Computed values

DLPNO-CCSD(T)/CBS//B3LYP-D4 plus ωB97M-V/SMD solvation run on aqueous cleavage of the Si-H bond of SiH3-H by HF with H3O⁺, 3 further explicit waters, etchant at 1 mol/L, its parts already together, direct path with no adduct (remark: this method missed its lab check; the change with temperature is unreliable) finished: log10 of the per-bond transition state theory rate in s⁻¹ at 80 °C with 1 M preformed etchant complex = -3.8
PBE0-D3(BJ)/SMD//B3LYP-D4 run on reaction in water in which H2O2, acting with the F⁻ anion, oxidizes the Si–Ge bond of Si(GeH3)3-GeH3 (a molecular model of SiGe), 3 further explicit waters, etchant at 1 mol/L, its parts already together, multistep oxidation (remark: this method missed its lab check; the change with temperature is unreliable; ωB97M-V's barriers for Ge and SiGe are far above those from measured etch rates) finished: log10 of the per-bond transition state theory rate in s⁻¹ at 80 °C with 1 M preformed etchant complex = -4.4
LC-ωPBE-D3(BJ)/SMD//B3LYP-D4 run on Si-O bond-breaking step in wet etching of low-k OSG (modeled by the Si(CH3)2(OH)-OSi(OH)3 cluster) by H3PO4 plus H3O⁺ in water, 3 further explicit waters, etchant at 1 mol/L, its parts already together, associative path (remark: this method missed its lab check; the change with temperature is unreliable) finished: log10 of the per-bond transition state theory rate in s⁻¹ at 80 °C with 1 M preformed etchant complex = -2.8, log10 of the per-bond transition state theory rate in s⁻¹ at 160 °C with 1 M preformed etchant complex = -1.9
PBE0-D3(BJ)/SMD//B3LYP-D4 run on the aqueous cleavage of the Si-N bond of Si(NHSiH3)(OH)2-NHSiH3 (a cluster model of silicon nitride) by acid hydrolysis with H3O⁺, 3 further explicit waters, etchant at 1 mol/L, associative path (remark: this method missed its lab check; ωB97M-V's Si-N barriers are far below those from measured etch rates) finished: log10 of the pseudo-first-order Eyring rate constant per bond in s⁻¹ at 25 °C and 1 mol/L etchant = 4.3
r2SCAN-D4/SMD//B3LYP-D4 run on the aqueous cleavage of the Zr-O bond of Zr(OSiH3)2(OH)-OSiH3 (a cluster model of a silicate of Zr) by water, 3 further explicit waters, in pure water, hydrolysis (remark: this method missed its lab check; the change with temperature is unreliable; the metal has fewer neighbors than in many solids, so may react far more easily than its film; the metal may hold too few waters; ωB97M-V's barriers on metals are below measured ones; forms with a further bridge, which can be much lower, were left out) finished: log10 of the Eyring rate constant per bond (s⁻¹) in pure water at 80 °C = 5.5, log10 of the Eyring rate constant per bond (s⁻¹) in pure water at 160 °C = 6.8
LC-ωPBE-D3(BJ)/SMD//B3LYP-D4 run on the aqueous cleavage of the Hf-O bond of Hf(OH)3-OSi(OH)3 (a cluster model of a silicate of Hf) by acid hydrolysis with H3O⁺, 3 further explicit waters, etchant at 1 mol/L, hydrolysis (remark: this method missed its lab check; the change with temperature is unreliable; the metal has fewer neighbors than in many solids, so may react far more easily than its film; the metal may hold too few waters; ωB97M-V's barriers on metals are below measured ones; forms with a further bridge, which can be much lower, were left out) finished: log10 of the pseudo-first-order Eyring rate constant per bond in s⁻¹ at 80 °C and 1 mol/L etchant = 4.2, log10 of the pseudo-first-order Eyring rate constant per bond in s⁻¹ at 160 °C and 1 mol/L etchant = 5.5
LC-ωPBE-D3(BJ)/SMD//B3LYP-D4 run on hydrolytic Si–Cl bond cleavage by aqueous acid (H3O⁺) in the Si(SiH3)3–Cl cluster model of halogen-etched Si, no further explicit waters, etchant at 1 mol/L, direct path with no adduct (remark: this method missed its lab check; the change with temperature is unreliable; with so few waters the barrier may be far off) finished: log10 of the pseudo-first-order Eyring rate constant per bond in s⁻¹ at 80 °C and 1 mol/L etchant = -17.2, log10 of the pseudo-first-order Eyring rate constant per bond in s⁻¹ at 160 °C and 1 mol/L etchant = -12.6
ωB97M-V/C-PCM//B3LYP-D4 run on aqueous cleavage of the Si-O bond of Si(OH)3-OCH3 (a cluster model of deposited SiO2) by water (helped by H3PO4), 3 further explicit waters, etchant at 1 mol/L, associative path (remark: this method missed its lab check; the change with temperature is unreliable) finished: log10 of the pseudo-first-order Eyring rate constant per bond in s⁻¹ at 80 °C and 1 mol/L etchant = 0.1, log10 of the pseudo-first-order Eyring rate constant per bond in s⁻¹ at 160 °C and 1 mol/L etchant = 0.4
r2SCAN-D4/SMD//B3LYP-D4 run on breaking of the Zr-O bond in a cluster model of ZrO2, Zr(OH)2F-OZr(OH)3, by HF with H3O⁺ participation in the aqueous phase, 3 further explicit waters, etchant at 1 mol/L, its parts already together, a path on which the metal first binds the new group (remark: this method missed its lab check; the change with temperature is unreliable; the metal has fewer neighbors than in many solids, so may react far more easily than its film; the metal may hold too few waters; ωB97M-V's barriers on metals are below measured ones; forms with a further bridge, which can be much lower, were left out) finished: log10 of the per-bond transition state theory rate in s⁻¹ at 80 °C with 1 M preformed etchant complex = 5.9
PBE0-D3(BJ)/SMD//B3LYP-D4 run on aqueous-phase oxidation by the ClO⁻ anion of the Si–H bond in SiGe modeled as a SiH(GeH3)2–H cluster, 3 further explicit waters, etchant at 1 mol/L, multistep oxidation (remark: this method missed its lab check; the change with temperature is unreliable; only the oxidant's O transfer was searched, and its Cl transfer may be much faster) finished: log10 of the pseudo-first-order Eyring rate constant per bond in s⁻¹ at 80 °C and 1 mol/L etchant = -0.2
ωB97M-V/C-PCM//B3LYP-D4 run on aqueous-phase Si-O bond-breaking reaction between the H2PO4⁻ anion and Si(OH)3-OH, 3 further explicit waters, etchant at 1 mol/L, associative path (remark: this method missed its lab check; the change with temperature is unreliable) finished: log10 of the pseudo-first-order Eyring rate constant per bond in s⁻¹ at 160 °C and 1 mol/L etchant = 2.7
r2SCAN-D4/SMD//B3LYP-D4 run on the aqueous cleavage of the Si-N bond of Si(OH)3-NHSi(NH2)3 (a cluster model of silicon nitride) by HF with H3O⁺, 3 further explicit waters, etchant at 1 mol/L, its parts already together, associative path (remark: this method missed its lab check; the change with temperature is unreliable; ωB97M-V's Si-N barriers are far below those from measured etch rates) finished: log10 of the per-bond transition state theory rate in s⁻¹ at 80 °C with 1 M preformed etchant complex = 7.9
PBE0-D3(BJ)/SMD//B3LYP-D4 run on HF-induced splitting of the Si–N bond in a water-solvated silicon nitride cluster (Si(NHSiH3)2(NH2)-NHSiH3), 3 further explicit waters, etchant at 1 mol/L, associative path (remark: this method missed its lab check; probably overstates the barrier, as another protonated group would leave first; ωB97M-V's Si-N barriers are far below those from measured etch rates) finished: log10 of the pseudo-first-order Eyring rate constant per bond in s⁻¹ at 25 °C and 1 mol/L etchant = 1.2
PBE0-D3(BJ)/SMD//B3LYP-D4 run on aqueous cleavage of the Ti-N bond of Ti(OOH)(OH)2-NHTi(OH)3 (a cluster model of titanium nitride in peroxide) by OH⁻, 3 further explicit waters, etchant at 1 mol/L, hydrolysis (remark: this method missed its lab check; the change with temperature is unreliable; the metal has fewer neighbors than in many solids, so may react far more easily than its film; the metal may hold too few waters; ωB97M-V's barriers on metals are below measured ones; forms with a further bridge, which can be much lower, were left out) finished: log10 of the pseudo-first-order Eyring rate constant per bond in s⁻¹ at 80 °C and 1 mol/L etchant = 11.0
LC-ωPBE-D3(BJ)/SMD//B3LYP-D4 run on breaking of the Zr-O bond in a cluster model of ZrO2, Zr(OH)3-OZr(OH)3, on reaction with H3PO4 in the aqueous phase, 4 further explicit waters, etchant at 1 mol/L, a path on which the metal first binds the new group (remark: this method missed its lab check; the change with temperature is unreliable; a lower path may exist; the metal has fewer neighbors than in many solids, so may react far more easily than its film; the metal may hold too few waters; ωB97M-V's barriers on metals are below measured ones; forms with a further bridge, which can be much lower, were left out) finished: log10 of the pseudo-first-order Eyring rate constant per bond in s⁻¹ at 80 °C and 1 mol/L etchant = 3.8, log10 of the pseudo-first-order Eyring rate constant per bond in s⁻¹ at 160 °C and 1 mol/L etchant = 5.4
LC-ωPBE-D3(BJ)/SMD//B3LYP-D4 run on the aqueous cleavage of the Si-Ge bond of Si(GeH3)(SiH3)(OH)-GeH3 (a cluster model of SiGe) by F⁻, 3 further explicit waters, etchant at 1 mol/L, associative path (remark: this method missed its lab check; the change with temperature is unreliable; ωB97M-V's barriers for Ge and SiGe are far above those from measured etch rates) finished: log10 of the pseudo-first-order Eyring rate constant per bond in s⁻¹ at 80 °C and 1 mol/L etchant = 0.7
LC-ωPBE-D3(BJ)/SMD//B3LYP-D4 run on reaction in water in which the ClO⁻ anion oxidizes the Si–H bond of Si(OH)3-H, 3 further explicit waters, etchant at 1 mol/L, multistep oxidation (remark: this method missed its lab check; the change with temperature is unreliable; only the oxidant's O transfer was searched, and its Cl transfer may be much faster) finished: log10 of the pseudo-first-order Eyring rate constant per bond in s⁻¹ at 80 °C and 1 mol/L etchant = -3.0
r2SCAN-D4/SMD//B3LYP-D4 run on breaking of the Si-O bond in SiF3-OAl(OH)3⁻ by OH⁻ in aqueous solution, with the anion as a cluster model of a silicate of Al, 3 further explicit waters, etchant at 1 mol/L, associative path (remark: this method missed its lab check; the change with temperature is unreliable; continuum solvation is poor at so high a charge; the metal has fewer neighbors than in many solids, so may react far more easily than its film; the metal may hold too few waters; forms with a further bridge, which can be much lower, were left out) finished: log10 of the pseudo-first-order Eyring rate constant per bond in s⁻¹ at 80 °C and 1 mol/L etchant = 2.9
r2SCAN-D4/SMD//B3LYP-D4 run on Si-C bond rupture in the SiF3-C2H5 model cluster by acid hydrolysis with H3O⁺(aq), representing a pristine or plasma-processed low-k film, 3 further explicit waters, etchant at 1 mol/L, associative path (remark: this method missed its lab check; the change with temperature is unreliable; probably too high, as the hydronium must stay beside the bond) finished: log10 of the pseudo-first-order Eyring rate constant per bond in s⁻¹ at 80 °C and 1 mol/L etchant = -12.8, log10 of the pseudo-first-order Eyring rate constant per bond in s⁻¹ at 160 °C and 1 mol/L etchant = -10.1
ωB97M-V/C-PCM//B3LYP-D4 run on breaking of the In-P bond in a cluster model of InP, InCl2(H2O)-PH2, on reaction with HF in the aqueous phase, 3 further explicit waters, etchant at 1 mol/L, a path on which the metal first binds the new group (remark: this method missed its lab check; the change with temperature is unreliable; the metal has fewer neighbors than in many solids, so may react far more easily than its film; the metal may hold too few waters; ωB97M-V's barriers on metals are below measured ones) finished: log10 of the pseudo-first-order Eyring rate constant per bond in s⁻¹ at 80 °C and 1 mol/L etchant = 3.6
r2SCAN-D4/SMD//B3LYP-D4 run on Ti-N cleavage by aqueous OH⁻ etchant on surface-oxidized Ti nitride (surface cluster model TiF3-NH2), 3 further explicit waters, etchant at 1 mol/L, hydrolysis (remark: this method missed its lab check; the change with temperature is unreliable; the metal has fewer neighbors than in many solids, so may react far more easily than its film; the metal may hold too few waters; ωB97M-V's barriers on metals are below measured ones) finished: log10 of the pseudo-first-order Eyring rate constant per bond in s⁻¹ at 80 °C and 1 mol/L etchant = 8.6
ωB97M-V/C-PCM//B3LYP-D4 run on aqueous oxidation of the Si-H bond of Si(CH3)3-H (a cluster model of hydrogen-rich SiC or SiCO) by peracetic acid, 3 further explicit waters, etchant at 1 mol/L, one-step oxidation (remark: this method missed its lab check; the change with temperature is unreliable; B3LYP-D4 and ωB97M-V disagree, so the saddle may be misplaced; probably too high, as this functional overestimates saddles with a long O-O bond) finished: log10 of the pseudo-first-order Eyring rate constant per bond in s⁻¹ at 80 °C and 1 mol/L etchant = -8.4
LC-ωPBE-D3(BJ)/SMD//B3LYP-D4 run on cleavage of the Ge–Ge bond in the Ge cluster model GeH2(GeH3)-GeH3 by aqueous OH⁻, 1 further explicit water, etchant at 1 mol/L, direct path with no adduct (remark: this method missed its lab check; the change with temperature is unreliable; with so few waters the barrier may be far off; ωB97M-V's barriers for Ge and SiGe are far above those from measured etch rates) finished: log10 of the pseudo-first-order Eyring rate constant per bond in s⁻¹ at 80 °C and 1 mol/L etchant = -2.9
PBE0-D3(BJ)/SMD//B3LYP-D4 run on the aqueous cleavage of the Hf-O bond of Hf(OH)3-OTi(OH)3 (a cluster model of doped or mixed HfO2) by F⁻, 3 further explicit waters, etchant at 1 mol/L, a path on which the metal first binds the new group (remark: this method missed its lab check; the change with temperature is unreliable; the metal has fewer neighbors than in many solids, so may react far more easily than its film; the metal may hold too few waters; ωB97M-V's barriers on metals are below measured ones; forms with a further bridge, which can be much lower, were left out) finished: log10 of the pseudo-first-order Eyring rate constant per bond in s⁻¹ at 80 °C and 1 mol/L etchant = 3.3